Relaxed structures from a DFT study of the etch step (*O)SiF3 + H2O(g) → *OH + SiF3(OH)(g) (H2O breaking the last Si-O back bond; once the site has reacted with 2 HF; the site also has a dative bond to *NH2) on amorphous Si2N2O with 1.7 NH2, 3.4 OH and 3.4 NH per nm²

They can include metastable forms, forms that only their symmetry keeps from distorting, and reference structures, such as a clean host or a free molecule. Many lattices were held, and may come from another functional. Learned potentials proposed many of the starting structures, and made any amorphous part.

A slab (3 F, 27 H, 38 N, 18 O and 35 Si atoms), relaxed in r2SCAN+rVV10 with the first 43 atoms held:
121
Lattice="10.922 0 0 0.0679 10.7905 0 0 0 27.5" pbc="T T F"
H 0.708 9.594 6
H 10.115 7.177 6.79
N 0.896 10.101 6.853
H 7.609 5.787 6.981
H 4.85 7.588 7.139
H 3.106 3.447 7.18
H 0.412 4.178 7.151
H 6.426 8.573 7.28
H 3.903 5.499 7.486
H 7.761 3.693 7.649
O 9.733 1.228 7.785
H 4.053 0.94 7.923
N 7.094 8.241 7.956
Si 10.594 10.637 7.956
N 2.712 3.195 8.079
Si 4.576 6.609 8.206
Si 7.427 6.565 8.23
Si 10.137 7.73 8.165
N 9.49 9.339 8.226
N 7.232 0.273 8.261
Si 1.631 9.395 8.302
H 3.095 9.39 8.338
N 7.762 3.069 8.437
Si 1.142 3.917 8.402
H 6.286 0.528 8.525
Si 8.35 1.501 8.583
N 0.922 7.84 8.628
Si 3.59 1.934 8.909
Si 7.85 9.495 8.861
N 6.018 6.035 9.082
N 8.939 6.819 9.06
N 0.775 10.541 9.269
N 3.588 7.161 9.469
O 0.424 2.97 9.571
N 1.164 5.246 9.554
Si 1.85 6.815 9.665
O 4.874 2.335 9.835
O 2.588 1.441 10.069
Si 8.107 3.356 10.133
N 8.503 1.684 10.305
N 9.365 4.446 10.44
Si 9.002 6.091 10.548
Si 0.161 4.258 10.594
Si 1.476 0.417 10.621
N 7.664 9.663 10.601
Si 6.153 5.451 10.711
N 6.69 3.83 10.946
Si 3.833 7.137 11.182
Si 7.776 0.544 11.256
Si 5.555 2.583 11.308
N 7.497 6.335 11.347
O 10.328 6.606 11.307
N 2.098 7.216 11.35
O 2.442 9.98 11.268
O 4.778 5.841 11.477
N 0.5 1.02 11.95
N 6.284 1.123 11.953
O 4.434 8.313 12.123
Si 1.814 8.728 12.094
N 0.153 9.085 12.16
O 4.627 3.388 12.344
Si 7.982 9.214 12.289
N 0.392 3.995 12.354
N 8.83 10.72 12.513
Si 10.413 7.619 12.595
Si 10.487 10.608 12.732
Si 0.915 2.415 12.909
Si 7.924 6.443 12.985
N 8.806 7.905 12.974
N 6.64 9.327 13.348
Si 5.916 0.177 13.407
N 2.519 2.344 13.379
N 8.869 5.142 13.636
Si 10.6 5.052 13.61
Si 4.012 8.96 13.611
N 4.291 10.662 13.585
N 0.329 6.65 13.71
N 2.369 8.526 13.72
Si 3.83 3.404 13.757
Si 3.3 1.104 14.338
O 0.093 2.163 14.334
N 6.802 6.463 14.268
O 10.671 10.493 14.376
O 3.665 4.811 14.508
O 6.696 0.88 14.678
O 6.789 3.619 14.729
Si 6.49 8.171 14.673
N 4.506 2.229 14.806
Si 1.47 7.457 14.781
Si 7.618 4.994 14.873
N 4.842 8.378 14.966
Si 0.42 0.85 15.262
N 10.913 4.584 15.333
N 2.091 0.523 15.4
Si 6.097 2.251 15.373
H 10.969 9.042 15.402
H 0.26 3.614 15.482
H 5.334 6.084 15.492
H 0.765 5.181 15.708
H 4.333 7.873 15.676
O 0.609 8.381 15.837
H 10.049 4.774 15.876
N 2.224 6.393 15.87
O 7.503 8.453 15.927
H 2.34 10.429 15.867
H 7.72 9.381 16.074
Si 3.308 4.975 16.248
F 2.207 3.732 16.256
O 4.909 6.168 16.373
N 8.178 5.116 16.476
O 10.595 0.973 16.695
F 4.556 3.912 16.736
H 1.999 6.785 16.784
H 8.299 6.023 16.909
N 6.527 2.156 17.019
H 5.441 5.639 16.988
H 7.909 4.384 17.126
H 6.949 1.299 17.344
H 0.239 1.144 17.453
H 5.864 2.523 17.685
F 3.099 5.345 17.859

A slab (3 F, 27 H, 38 N, 18 O and 35 Si atoms), relaxed in r2SCAN+rVV10 with the first 43 atoms held:
121
Lattice="10.922 0 0 0.0679 10.7905 0 0 0 27.5" pbc="T T F"
H 0.708 9.594 6
H 10.115 7.177 6.79
N 0.896 10.101 6.853
H 7.609 5.787 6.981
H 4.85 7.588 7.139
H 3.106 3.447 7.18
H 0.412 4.178 7.151
H 6.426 8.573 7.28
H 3.903 5.499 7.486
H 7.761 3.693 7.649
O 9.733 1.228 7.785
H 4.053 0.94 7.923
N 7.094 8.241 7.956
Si 10.594 10.637 7.956
N 2.712 3.195 8.079
Si 4.576 6.609 8.206
Si 7.427 6.565 8.23
Si 10.137 7.73 8.165
N 9.49 9.339 8.226
N 7.232 0.273 8.261
Si 1.631 9.395 8.302
H 3.095 9.39 8.338
N 7.762 3.069 8.437
Si 1.142 3.917 8.402
H 6.286 0.528 8.525
Si 8.35 1.501 8.583
N 0.922 7.84 8.628
Si 3.59 1.934 8.909
Si 7.85 9.495 8.861
N 6.018 6.035 9.082
N 8.939 6.819 9.06
N 0.775 10.541 9.269
N 3.588 7.161 9.469
O 0.424 2.97 9.571
N 1.164 5.246 9.554
Si 1.85 6.815 9.665
O 4.874 2.335 9.835
O 2.588 1.441 10.069
Si 8.107 3.356 10.133
N 8.503 1.684 10.305
N 9.365 4.446 10.44
Si 9.002 6.091 10.548
Si 0.161 4.258 10.594
Si 1.466 0.425 10.621
N 7.65 9.664 10.608
Si 6.156 5.46 10.715
N 6.693 3.831 10.951
Si 3.83 7.166 11.2
Si 7.765 0.543 11.254
Si 5.573 2.564 11.281
N 7.504 6.334 11.348
O 10.325 6.605 11.317
N 2.097 7.243 11.35
O 2.432 10.018 11.321
O 4.797 5.882 11.489
N 0.43 1.031 11.903
N 6.274 1.116 11.964
Si 1.815 8.741 12.126
O 4.576 3.339 12.248
O 4.388 8.35 12.176
N 0.149 9.093 12.157
N 0.376 4.006 12.347
Si 7.955 9.23 12.313
N 8.805 10.734 12.525
Si 10.41 7.629 12.597
Si 10.463 10.611 12.705
Si 0.832 2.407 12.872
Si 7.936 6.459 12.986
N 8.803 7.927 12.967
N 2.443 2.284 13.301
Si 5.899 0.205 13.446
N 6.632 9.37 13.406
Si 3.667 3.439 13.561
Si 10.614 5.07 13.621
N 8.88 5.163 13.66
N 0.325 6.673 13.727
Si 3.983 8.981 13.696
N 4.28 10.706 13.717
O 3.212 4.957 13.845
N 2.337 8.546 13.776
O 0.037 2.188 14.314
N 6.811 6.496 14.251
O 10.666 10.527 14.345
Si 3.249 1.182 14.384
H 3.752 5.39 14.549
O 6.565 1.018 14.717
O 6.708 3.728 14.718
Si 6.464 8.155 14.7
N 4.344 2.48 14.831
Si 7.609 5.06 14.888
Si 1.391 7.522 14.853
N 4.814 8.33 15.022
Si 0.359 0.887 15.261
N 0.082 4.588 15.327
H 10.827 9.119 15.314
Si 5.963 2.403 15.355
N 2.04 0.636 15.467
H 0.428 3.643 15.458
H 4.389 7.554 15.526
H 0.806 5.257 15.715
O 0.434 8.467 15.801
H 10.139 4.689 15.891
O 7.479 8.428 15.956
H 2.328 10.607 16.027
O 4.415 5.747 16.051
N 2.03 6.535 16.107
H 7.627 9.347 16.198
H 5.22 5.301 16.34
N 8.189 5.128 16.486
O 10.491 1.004 16.668
F 2.215 4.093 16.833
H 8.321 6.036 16.917
H 1.578 7.022 16.883
N 6.22 2.417 17.034
H 7.818 4.442 17.137
Si 3.147 5.394 17.1
H 0.101 1.124 17.459
H 6.558 1.585 17.493
H 5.529 2.897 17.605
F 4.223 4.445 17.992
F 2.764 6.226 18.425

A slab (3 F, 27 H, 38 N, 18 O and 35 Si atoms), relaxed in r2SCAN+rVV10 with the first 43 atoms held:
121
Lattice="10.922 0 0 0.0679 10.7905 0 0 0 27.5" pbc="T T F"
H 0.708 9.594 6
H 10.115 7.177 6.79
N 0.896 10.101 6.853
H 7.609 5.787 6.981
H 4.85 7.588 7.139
H 3.106 3.447 7.18
H 0.412 4.178 7.151
H 6.426 8.573 7.28
H 3.903 5.499 7.486
H 7.761 3.693 7.649
O 9.733 1.228 7.785
H 4.053 0.94 7.923
N 7.094 8.241 7.956
Si 10.594 10.637 7.956
N 2.712 3.195 8.079
Si 4.576 6.609 8.206
Si 7.427 6.565 8.23
Si 10.137 7.73 8.165
N 9.49 9.339 8.226
N 7.232 0.273 8.261
Si 1.631 9.395 8.302
H 3.095 9.39 8.338
N 7.762 3.069 8.437
Si 1.142 3.917 8.402
H 6.286 0.528 8.525
Si 8.35 1.501 8.583
N 0.922 7.84 8.628
Si 3.59 1.934 8.909
Si 7.85 9.495 8.861
N 6.018 6.035 9.082
N 8.939 6.819 9.06
N 0.775 10.541 9.269
N 3.588 7.161 9.469
O 0.424 2.97 9.571
N 1.164 5.246 9.554
Si 1.85 6.815 9.665
O 4.874 2.335 9.835
O 2.588 1.441 10.069
Si 8.107 3.356 10.133
N 8.503 1.684 10.305
N 9.365 4.446 10.44
Si 9.002 6.091 10.548
Si 0.161 4.258 10.594
Si 1.464 0.432 10.617
N 7.663 9.658 10.608
Si 6.16 5.458 10.718
N 6.687 3.827 10.953
Si 3.829 7.186 11.184
Si 7.781 0.534 11.254
Si 5.582 2.544 11.279
O 10.325 6.611 11.306
N 2.101 7.242 11.35
O 2.443 10.008 11.269
N 7.507 6.326 11.355
O 4.792 5.888 11.505
N 0.473 1.03 11.929
N 6.281 1.096 11.951
Si 1.793 8.76 12.08
N 0.128 9.091 12.098
O 4.391 8.359 12.162
O 4.602 3.281 12.294
N 0.376 4.018 12.347
Si 7.958 9.22 12.315
N 8.81 10.729 12.534
Si 10.407 7.626 12.586
Si 10.475 10.604 12.704
Si 0.832 2.437 12.906
Si 7.954 6.437 12.996
N 8.801 7.918 12.977
Si 5.899 0.189 13.428
N 2.437 2.355 13.424
N 6.613 9.347 13.389
H 4.259 5.523 13.525
Si 3.748 3.411 13.643
Si 10.66 5.058 13.745
N 8.895 5.167 13.709
N 0.327 6.712 13.74
N 2.305 8.634 13.727
Si 3.963 9.007 13.666
N 4.273 10.724 13.71
O 3.569 4.992 13.956
N 6.772 6.461 14.217
O 10.898 2.11 14.29
O 10.692 10.432 14.338
Si 3.245 1.178 14.438
O 6.595 0.977 14.693
Si 6.429 8.119 14.675
O 6.747 3.692 14.779
Si 1.396 7.6 14.799
N 4.381 2.433 14.915
Si 7.604 5.059 14.901
N 4.778 8.295 14.975
Si 0.334 0.833 15.24
N 0.219 4.55 15.29
Si 6.025 2.347 15.383
N 2.023 0.611 15.494
H 2.93 5.899 15.515
H 10.789 9.006 15.543
H 0.18 3.595 15.588
H 4.253 7.653 15.564
H 0.965 5.073 15.73
N 2.394 6.695 15.836
O 0.542 8.431 15.928
O 7.442 8.423 15.929
H 2.288 10.545 16.006
H 7.665 9.352 16.056
O 10.451 0.911 16.648
N 7.902 5.31 16.581
H 8.482 6.118 16.79
H 2.117 6.656 16.805
N 6.402 2.216 17.034
H 6.337 5.629 17.048
H 8.255 4.496 17.075
O 5.339 5.811 17.122
H 0.058 1.007 17.443
H 6.652 1.307 17.392
F 3.18 4.425 17.626
H 5.95 2.766 17.748
Si 4.386 5.237 18.242
F 3.726 6.366 19.116
F 5.129 4.244 19.225

A slab (3 F, 27 H, 38 N, 18 O and 35 Si atoms), relaxed in r2SCAN+rVV10 with the first 43 atoms held:
121
Lattice="10.922 0 0 0.0679 10.7905 0 0 0 27.5" pbc="T T F"
H 0.708 9.594 6
H 10.115 7.177 6.79
N 0.896 10.101 6.853
H 7.609 5.787 6.981
H 4.85 7.588 7.139
H 3.106 3.447 7.18
H 0.412 4.178 7.151
H 6.426 8.573 7.28
H 3.903 5.499 7.486
H 7.761 3.693 7.649
O 9.733 1.228 7.785
H 4.053 0.94 7.923
N 7.094 8.241 7.956
Si 10.594 10.637 7.956
N 2.712 3.195 8.079
Si 4.576 6.609 8.206
Si 7.427 6.565 8.23
Si 10.137 7.73 8.165
N 9.49 9.339 8.226
N 7.232 0.273 8.261
Si 1.631 9.395 8.302
H 3.095 9.39 8.338
N 7.762 3.069 8.437
Si 1.142 3.917 8.402
H 6.286 0.528 8.525
Si 8.35 1.501 8.583
N 0.922 7.84 8.628
Si 3.59 1.934 8.909
Si 7.85 9.495 8.861
N 6.018 6.035 9.082
N 8.939 6.819 9.06
N 0.775 10.541 9.269
N 3.588 7.161 9.469
O 0.424 2.97 9.571
N 1.164 5.246 9.554
Si 1.85 6.815 9.665
O 4.874 2.335 9.835
O 2.588 1.441 10.069
Si 8.107 3.356 10.133
N 8.503 1.684 10.305
N 9.365 4.446 10.44
Si 9.002 6.091 10.548
Si 0.161 4.258 10.594
Si 1.463 0.432 10.615
N 7.663 9.662 10.612
Si 6.157 5.455 10.713
N 6.691 3.826 10.951
Si 3.829 7.156 11.197
Si 7.778 0.54 11.258
Si 5.577 2.554 11.282
N 7.505 6.327 11.35
O 10.326 6.608 11.308
O 2.44 10.014 11.281
N 2.095 7.239 11.35
O 4.794 5.872 11.477
N 0.455 1.027 11.917
N 6.279 1.103 11.957
Si 1.799 8.754 12.08
N 0.132 9.089 12.118
O 4.386 8.353 12.159
O 4.596 3.298 12.284
Si 7.956 9.227 12.319
N 0.37 4.011 12.354
N 8.81 10.733 12.54
Si 10.399 7.626 12.584
Si 10.473 10.604 12.711
Si 0.838 2.423 12.885
Si 7.937 6.446 12.988
N 8.796 7.922 12.973
Si 5.904 0.204 13.441
N 2.447 2.324 13.354
N 6.619 9.362 13.405
Si 3.703 3.463 13.604
Si 10.634 5.041 13.709
N 8.881 5.176 13.697
N 0.306 6.693 13.741
N 2.309 8.622 13.732
Si 3.971 8.992 13.663
N 4.285 10.711 13.733
O 3.446 5.021 13.796
N 6.783 6.481 14.232
O 10.923 2.139 14.289
Si 3.252 1.195 14.4
O 10.705 10.459 14.352
H 3.196 5.493 14.633
O 6.57 1.014 14.708
Si 6.428 8.13 14.678
O 6.841 3.663 14.834
Si 1.395 7.568 14.767
N 4.353 2.48 14.881
Si 7.605 5.084 14.91
N 4.764 8.265 14.987
Si 0.36 0.865 15.24
N 0.197 4.545 15.298
Si 5.972 2.388 15.384
H 4.344 7.415 15.352
N 2.044 0.634 15.483
H 10.881 9.053 15.521
H 10.883 3.607 15.581
N 2.366 6.484 15.712
H 1.822 5.644 15.929
O 0.577 8.414 15.913
H 10.723 5.205 15.963
O 7.417 8.43 15.956
H 2.317 10.56 15.978
H 7.534 9.36 16.177
N 7.896 5.406 16.575
H 2.683 6.89 16.587
O 10.488 0.981 16.657
H 8.276 6.322 16.795
H 6.217 5.538 17.032
N 6.103 2.366 17.09
O 5.234 5.698 17.132
H 8.29 4.684 17.164
H 0.123 1.034 17.438
H 6.941 1.983 17.508
H 5.291 2.031 17.591
F 3.493 3.762 17.715
Si 4.353 4.979 18.236
F 3.276 6.016 18.75
F 5.162 4.476 19.49

A slab (3 F, 27 H, 38 N, 18 O and 35 Si atoms), relaxed in r2SCAN+rVV10 with the first 43 atoms held:
121
Lattice="10.922 0 0 0.0679 10.7905 0 0 0 27.5" pbc="T T F"
H 0.708 9.594 6
H 10.115 7.177 6.79
N 0.896 10.101 6.853
H 7.609 5.787 6.981
H 4.85 7.588 7.139
H 3.106 3.447 7.18
H 0.412 4.178 7.151
H 6.426 8.573 7.28
H 3.903 5.499 7.486
H 7.761 3.693 7.649
O 9.733 1.228 7.785
H 4.053 0.94 7.923
N 7.094 8.241 7.956
Si 10.594 10.637 7.956
N 2.712 3.195 8.079
Si 4.576 6.609 8.206
Si 7.427 6.565 8.23
Si 10.137 7.73 8.165
N 9.49 9.339 8.226
N 7.232 0.273 8.261
Si 1.631 9.395 8.302
H 3.095 9.39 8.338
N 7.762 3.069 8.437
Si 1.142 3.917 8.402
H 6.286 0.528 8.525
Si 8.35 1.501 8.583
N 0.922 7.84 8.628
Si 3.59 1.934 8.909
Si 7.85 9.495 8.861
N 6.018 6.035 9.082
N 8.939 6.819 9.06
N 0.775 10.541 9.269
N 3.588 7.161 9.469
O 0.424 2.97 9.571
N 1.164 5.246 9.554
Si 1.85 6.815 9.665
O 4.874 2.335 9.835
O 2.588 1.441 10.069
Si 8.107 3.356 10.133
N 8.503 1.684 10.305
N 9.365 4.446 10.44
Si 9.002 6.091 10.548
Si 0.161 4.258 10.594
Si 1.473 0.423 10.614
N 7.657 9.671 10.605
Si 6.159 5.458 10.715
N 6.687 3.829 10.949
Si 3.835 7.151 11.186
Si 7.774 0.548 11.264
Si 5.56 2.577 11.303
N 7.503 6.335 11.345
O 10.341 6.617 11.272
O 2.455 9.996 11.265
N 2.103 7.226 11.352
O 4.786 5.86 11.484
N 0.495 1.021 11.934
N 6.276 1.119 11.975
Si 1.81 8.745 12.071
N 0.148 9.092 12.108
O 4.404 8.332 12.151
O 4.601 3.377 12.319
N 0.403 4.004 12.347
Si 7.962 9.216 12.297
N 8.82 10.725 12.529
Si 10.402 7.628 12.55
Si 10.484 10.603 12.714
Si 0.882 2.419 12.898
Si 7.948 6.435 12.986
N 8.806 7.915 12.953
Si 5.913 0.164 13.433
N 2.485 2.366 13.414
N 6.62 9.314 13.368
N 8.899 5.158 13.634
Si 3.996 8.974 13.645
Si 3.795 3.433 13.711
Si 10.625 5.035 13.671
N 0.309 6.687 13.691
N 2.336 8.584 13.726
N 4.28 10.686 13.661
N 6.811 6.44 14.239
O 0.043 2.111 14.293
O 10.718 10.431 14.348
Si 3.29 1.153 14.386
O 3.559 4.907 14.354
O 6.902 3.553 14.62
O 6.624 0.883 14.727
Si 1.378 7.552 14.718
Si 6.467 8.097 14.673
N 4.46 2.349 14.866
Si 7.632 4.984 14.869
N 4.814 8.297 14.963
Si 0.362 0.83 15.256
Si 6.103 2.314 15.348
N 0.157 4.562 15.284
H 0.356 3.584 15.429
N 2.071 0.602 15.468
H 10.903 9.041 15.558
H 1.334 5.554 15.678
N 2.097 6.344 15.799
H 4.37 7.914 15.785
H 10.291 4.795 15.903
O 0.61 8.385 15.898
O 7.451 8.415 15.942
Si 3.663 5.324 15.984
H 2.328 10.52 15.958
H 7.59 9.349 16.132
F 5.155 4.662 16.193
N 8.211 5.11 16.461
O 10.529 0.891 16.673
H 1.926 6.729 16.729
F 2.885 4.257 16.921
H 8.196 6.032 16.88
N 6.444 2.286 17.013
F 4.169 6.546 16.968
H 7.867 4.406 17.106
H 2.186 1.704 17.342
H 0.146 1.302 17.385
H 6.761 1.43 17.44
H 5.86 2.821 17.637
O 1.651 1.989 18.101
H 1.838 2.933 18.156

A slab (3 F, 27 H, 38 N, 18 O and 35 Si atoms), relaxed in r2SCAN+rVV10 with the first 43 atoms held:
121
Lattice="10.922 0 0 0.0679 10.7905 0 0 0 27.5" pbc="T T F"
H 0.708 9.594 6
H 10.115 7.177 6.79
N 0.896 10.101 6.853
H 7.609 5.787 6.981
H 4.85 7.588 7.139
H 3.106 3.447 7.18
H 0.412 4.178 7.151
H 6.426 8.573 7.28
H 3.903 5.499 7.486
H 7.761 3.693 7.649
O 9.733 1.228 7.785
H 4.053 0.94 7.923
N 7.094 8.241 7.956
Si 10.594 10.637 7.956
N 2.712 3.195 8.079
Si 4.576 6.609 8.206
Si 7.427 6.565 8.23
Si 10.137 7.73 8.165
N 9.49 9.339 8.226
N 7.232 0.273 8.261
Si 1.631 9.395 8.302
H 3.095 9.39 8.338
N 7.762 3.069 8.437
Si 1.142 3.917 8.402
H 6.286 0.528 8.525
Si 8.35 1.501 8.583
N 0.922 7.84 8.628
Si 3.59 1.934 8.909
Si 7.85 9.495 8.861
N 6.018 6.035 9.082
N 8.939 6.819 9.06
N 0.775 10.541 9.269
N 3.588 7.161 9.469
O 0.424 2.97 9.571
N 1.164 5.246 9.554
Si 1.85 6.815 9.665
O 4.874 2.335 9.835
O 2.588 1.441 10.069
Si 8.107 3.356 10.133
N 8.503 1.684 10.305
N 9.365 4.446 10.44
Si 9.002 6.091 10.548
Si 0.161 4.258 10.594
Si 1.473 0.422 10.615
N 7.658 9.672 10.606
Si 6.159 5.458 10.715
N 6.688 3.83 10.948
Si 3.835 7.153 11.187
Si 7.775 0.549 11.266
Si 5.56 2.578 11.302
N 7.503 6.336 11.344
O 10.34 6.618 11.273
O 2.454 9.996 11.268
N 2.102 7.226 11.352
O 4.788 5.865 11.486
N 0.494 1.019 11.934
N 6.276 1.121 11.976
Si 1.81 8.744 12.074
N 0.148 9.093 12.115
O 4.401 8.333 12.156
O 4.601 3.384 12.313
N 0.403 4.004 12.346
Si 7.963 9.217 12.298
N 8.82 10.725 12.533
Si 10.401 7.628 12.552
Si 10.485 10.605 12.722
Si 0.884 2.418 12.895
Si 7.946 6.437 12.985
N 8.806 7.916 12.955
Si 5.911 0.164 13.434
N 2.488 2.363 13.406
N 6.619 9.314 13.368
N 8.897 5.159 13.631
Si 3.796 3.431 13.705
Si 10.622 5.034 13.666
N 0.308 6.684 13.691
N 2.335 8.577 13.729
Si 3.993 8.975 13.651
N 4.28 10.686 13.669
N 6.811 6.44 14.24
O 0.043 2.111 14.287
Si 3.288 1.156 14.393
O 3.558 4.905 14.352
O 10.718 10.435 14.358
O 6.906 3.555 14.621
O 6.629 0.882 14.727
Si 1.377 7.547 14.719
Si 6.467 8.098 14.672
N 4.467 2.351 14.857
Si 7.634 4.987 14.867
N 4.813 8.29 14.964
Si 0.37 0.837 15.261
Si 6.105 2.314 15.342
N 0.151 4.555 15.28
H 0.317 3.567 15.407
N 2.068 0.623 15.468
H 10.925 9.052 15.549
H 1.327 5.537 15.669
N 2.089 6.329 15.798
H 4.369 7.916 15.79
H 10.291 4.801 15.902
O 0.605 8.376 15.899
O 7.449 8.427 15.941
Si 3.656 5.318 15.979
H 7.634 9.362 16.081
H 2.354 10.633 16.08
F 5.148 4.661 16.199
N 8.211 5.115 16.46
O 10.525 0.905 16.672
H 1.911 6.71 16.729
F 2.882 4.231 16.911
H 8.201 6.039 16.876
N 6.445 2.289 17.01
F 4.15 6.533 16.98
H 7.872 4.411 17.106
H 0.05 1.466 17.344
H 6.753 1.43 17.438
H 5.859 2.83 17.627
H 1.646 3.132 17.754
O 1.018 2.607 18.275
H 1.562 2.173 18.94

A slab (3 F, 27 H, 38 N, 18 O and 35 Si atoms), relaxed in r2SCAN+rVV10 with the first 43 atoms held:
121
Lattice="10.922 0 0 0.0679 10.7905 0 0 0 27.5" pbc="T T F"
H 0.708 9.594 6
H 10.115 7.177 6.79
N 0.896 10.101 6.853
H 7.609 5.787 6.981
H 4.85 7.588 7.139
H 3.106 3.447 7.18
H 0.412 4.178 7.151
H 6.426 8.573 7.28
H 3.903 5.499 7.486
H 7.761 3.693 7.649
O 9.733 1.228 7.785
H 4.053 0.94 7.923
N 7.094 8.241 7.956
Si 10.594 10.637 7.956
N 2.712 3.195 8.079
Si 4.576 6.609 8.206
Si 7.427 6.565 8.23
Si 10.137 7.73 8.165
N 9.49 9.339 8.226
N 7.232 0.273 8.261
Si 1.631 9.395 8.302
H 3.095 9.39 8.338
N 7.762 3.069 8.437
Si 1.142 3.917 8.402
H 6.286 0.528 8.525
Si 8.35 1.501 8.583
N 0.922 7.84 8.628
Si 3.59 1.934 8.909
Si 7.85 9.495 8.861
N 6.018 6.035 9.082
N 8.939 6.819 9.06
N 0.775 10.541 9.269
N 3.588 7.161 9.469
O 0.424 2.97 9.571
N 1.164 5.246 9.554
Si 1.85 6.815 9.665
O 4.874 2.335 9.835
O 2.588 1.441 10.069
Si 8.107 3.356 10.133
N 8.503 1.684 10.305
N 9.365 4.446 10.44
Si 9.002 6.091 10.548
Si 0.161 4.258 10.594
Si 1.474 0.423 10.613
N 7.656 9.673 10.606
Si 6.159 5.459 10.717
N 6.687 3.829 10.951
Si 3.835 7.155 11.187
Si 7.771 0.549 11.266
Si 5.556 2.578 11.304
N 7.505 6.333 11.35
O 10.341 6.619 11.269
O 2.456 9.999 11.266
N 2.103 7.228 11.351
O 4.789 5.867 11.487
N 0.494 1.025 11.928
N 6.273 1.12 11.981
Si 1.81 8.747 12.071
N 0.147 9.095 12.1
O 4.398 8.338 12.155
O 4.592 3.38 12.314
N 0.412 4.007 12.34
Si 7.96 9.215 12.299
Si 10.404 7.631 12.546
N 8.818 10.726 12.533
Si 10.484 10.606 12.704
Si 0.883 2.423 12.892
Si 7.957 6.43 12.991
N 8.809 7.916 12.953
Si 5.906 0.159 13.438
N 2.482 2.361 13.423
N 6.617 9.311 13.369
N 8.913 5.156 13.636
Si 3.793 3.434 13.711
Si 10.64 5.039 13.666
N 0.315 6.692 13.683
N 2.33 8.589 13.726
Si 3.988 8.974 13.653
N 4.275 10.686 13.683
O 0.028 2.118 14.281
O 3.552 4.908 14.348
N 6.831 6.439 14.254
O 10.727 10.439 14.34
Si 3.289 1.159 14.41
O 6.625 0.87 14.737
O 6.951 3.551 14.675
Si 1.378 7.554 14.72
Si 6.463 8.092 14.674
N 4.479 2.35 14.855
Si 7.665 4.997 14.895
N 4.809 8.28 14.961
Si 0.381 0.845 15.236
N 0.211 4.571 15.262
Si 6.118 2.311 15.35
H 0.492 3.62 15.441
N 2.061 0.634 15.494
H 10.899 9.042 15.526
H 1.334 5.55 15.655
N 2.104 6.353 15.796
H 4.367 7.903 15.787
H 10.384 4.773 15.935
O 0.591 8.385 15.889
O 7.436 8.435 15.948
Si 3.664 5.332 15.981
H 2.344 10.657 16.124
F 5.171 4.694 16.163
H 7.499 9.373 16.155
N 8.262 5.164 16.467
O 10.567 0.939 16.684
H 9.611 1.066 16.671
H 1.923 6.725 16.73
F 2.907 4.244 16.904
H 8.299 6.086 16.881
N 6.498 2.248 17.015
F 4.162 6.545 16.985
H 8.104 4.442 17.156
H 6.331 1.369 17.486
H 6.117 2.999 17.577
H 0.245 2.506 17.845
H 1.262 3.641 17.917
O 0.333 3.44 18.079

A slab (3 F, 27 H, 38 N, 18 O and 35 Si atoms), relaxed in r2SCAN+rVV10 with the first 43 atoms held:
121
Lattice="10.922 0 0 0.0679 10.7905 0 0 0 27.5" pbc="T T F"
H 0.708 9.594 6
H 10.115 7.177 6.79
N 0.896 10.101 6.853
H 7.609 5.787 6.981
H 4.85 7.588 7.139
H 3.106 3.447 7.18
H 0.412 4.178 7.151
H 6.426 8.573 7.28
H 3.903 5.499 7.486
H 7.761 3.693 7.649
O 9.733 1.228 7.785
H 4.053 0.94 7.923
N 7.094 8.241 7.956
Si 10.594 10.637 7.956
N 2.712 3.195 8.079
Si 4.576 6.609 8.206
Si 7.427 6.565 8.23
Si 10.137 7.73 8.165
N 9.49 9.339 8.226
N 7.232 0.273 8.261
Si 1.631 9.395 8.302
H 3.095 9.39 8.338
N 7.762 3.069 8.437
Si 1.142 3.917 8.402
H 6.286 0.528 8.525
Si 8.35 1.501 8.583
N 0.922 7.84 8.628
Si 3.59 1.934 8.909
Si 7.85 9.495 8.861
N 6.018 6.035 9.082
N 8.939 6.819 9.06
N 0.775 10.541 9.269
N 3.588 7.161 9.469
O 0.424 2.97 9.571
N 1.164 5.246 9.554
Si 1.85 6.815 9.665
O 4.874 2.335 9.835
O 2.588 1.441 10.069
Si 8.107 3.356 10.133
N 8.503 1.684 10.305
N 9.365 4.446 10.44
Si 9.002 6.091 10.548
Si 0.161 4.258 10.594
Si 1.465 0.43 10.616
N 7.655 9.668 10.607
Si 6.156 5.458 10.715
N 6.69 3.832 10.95
Si 3.833 7.156 11.188
Si 7.767 0.548 11.263
Si 5.554 2.582 11.301
N 7.505 6.338 11.342
O 10.337 6.595 11.305
N 2.098 7.235 11.348
O 2.446 10.012 11.275
O 4.79 5.871 11.486
N 0.456 1.027 11.922
N 6.275 1.126 11.977
O 4.406 8.341 12.14
Si 1.816 8.753 12.081
N 0.149 9.092 12.13
O 4.58 3.4 12.28
Si 7.963 9.217 12.305
N 0.396 3.995 12.357
N 8.811 10.727 12.531
Si 10.418 7.626 12.576
Si 10.472 10.606 12.715
Si 0.886 2.4 12.893
Si 7.946 6.447 12.978
N 8.816 7.916 12.958
N 2.498 2.271 13.323
Si 5.92 0.172 13.441
N 6.629 9.323 13.383
Si 3.73 3.421 13.649
Si 10.608 5.062 13.613
N 8.888 5.154 13.637
N 0.333 6.668 13.714
N 2.342 8.583 13.719
Si 4.002 8.96 13.652
N 4.306 10.663 13.687
O 3.296 4.846 14.246
N 6.812 6.462 14.227
O 0.093 2.165 14.339
Si 3.302 1.138 14.374
O 10.701 10.489 14.351
O 6.631 0.906 14.728
O 6.842 3.62 14.698
Si 6.458 8.108 14.68
N 4.46 2.367 14.804
Si 1.436 7.533 14.758
Si 7.604 5.028 14.876
N 4.803 8.274 14.987
Si 0.416 0.845 15.262
N 10.922 4.574 15.348
Si 6.076 2.321 15.354
N 2.094 0.58 15.456
H 0.27 3.597 15.461
H 4.308 7.558 15.505
H 10.881 9.03 15.459
H 0.737 5.167 15.755
N 2.311 6.543 15.847
H 10.031 4.74 15.884
O 0.568 8.389 15.858
O 7.462 8.418 15.938
Si 3.296 5.121 15.974
F 4.928 5.14 15.992
H 2.373 10.529 15.984
H 7.61 9.351 16.128
F 2.454 3.754 16.276
N 8.267 5.185 16.446
O 10.554 0.933 16.676
H 8.332 6.148 16.766
H 2.154 6.921 16.778
N 6.41 2.289 17.007
H 7.82 4.63 17.172
H 0.158 1.108 17.459
H 6.46 1.405 17.488
H 6.124 3.041 17.631
F 3.394 5.372 17.665
H 5.032 5.028 18.308
O 5.886 4.728 18.675
H 5.733 4.658 19.621
